Simulation summary

At the HSE06 hybrid DFT level, the (110) monoclinic Rh₂CoSe₆ surface [C2/m, monoclinic] (thickness t = 3.6 Å) shows a density of states N(E) averaged over approximately EF ± 0.2 eV of 0.263 states/eV per atom, an electron spin polarization in an energy window around EF of -1.85 % and a maximum local spin moment of 1.262 μB.
According to DFT-LDA, tetragonal AuSn₄ [I4₁/a, tetragonal] has a density of states N(E) averaged over approximately EF ± 0.2 eV of 0.476 states/eV per atom.
According to DFT-LDA, the (10-11) rhombohedral VMo₆ surface [R-3m, rhombohedral] (thickness t = 11.2 Å) has a density of states N(E) averaged over approximately EF ± 0.2 eV of 0.675 states/eV per atom.
According to HISS, LaAuAs [P3m1] has a density of states N(E) averaged over approximately EF ± 0.2 eV of 0.479 states/eV per atom and a mean magnitude of the group velocity on the Fermi surface of 4.712 10⁵ m/s.
According to r2SCAN meta-GGA, the (100) tetragonal FrAlGe surface [P4/nmm, tetragonal] (thickness t = 10.8 Å) (remark: doubtful: the average over energy may be far from the value at the Fermi level itself, and can even change the other way) has a density of states N(E) averaged over approximately EF ± 0.2 eV of 0.161 states/eV per atom.
According to HISS+SOC, the (100) tetragonal SrMgHfPt₂ surface [I-4m2, tetragonal] (thickness t = 8.7 Å) has a density of states N(E) averaged over approximately EF ± 0.2 eV of 0.536 states/eV per atom.
At the DFT-LDA level, the (110) cubic PdNiSb surface [F-43m, cubic] (thickness t = 10.4 Å) shows a density of states N(E) averaged over approximately EF ± 0.2 eV of 0.757 states/eV per atom.
According to vdW-DF3-opt2, the (11-20) trigonal BaSc₂S₃ surface [P-3m1, trigonal] (thickness t = 7.6 Å) has a density of states N(E) averaged over approximately EF ± 0.2 eV of 0.620 states/eV per atom.
According to rev-vdW-DF2, the (001) orthorhombic BaSrGe₃ surface [Cmcm, orthorhombic] (thickness t = 6.3 Å) has a density of states N(E) averaged over approximately EF ± 0.2 eV of 0.600 states/eV per atom.
At the DFT (PBEsol) level, the (110) surface of TaRh2Ga [P4/mmm] (6.1 Å film) shows a density of states N(E) averaged over approximately EF ± 0.2 eV of 0.669 states/eV per atom.
According to r2SCAN+D3(BJ)-ATM, the (11-20) surface of Y3Sb2Se [P-3m1] (8.5 Å film) has a density of states N(E) averaged over approximately EF ± 0.2 eV of 0.434 states/eV per atom.
At the r2SCAN meta-GGA level, a two-dimensional crystal of tetragonal VTe₄ [P4/nbm, tetragonal] (2-layer stack) shows a density of states N(E) averaged over approximately EF ± 0.2 eV of 0.157 states/eV per atom, an electron spin polarization in an energy window around EF of 33.14 % and a maximum local spin moment of 1.800 μB.